DFT results

oxygen vacancy near the a-SiO2/a-InGaZnO4 interface (model 2), 0.5 angstroms inside the SiO2 (amorphous) from interface 2
functional: HSE06 hybrid DFT
remark: one site in one model; includes a wider rearrangement of the stack; this method missed its lab check
transition level above valence band of amorphous InGaZnO4 (+2/0): 2.60 eV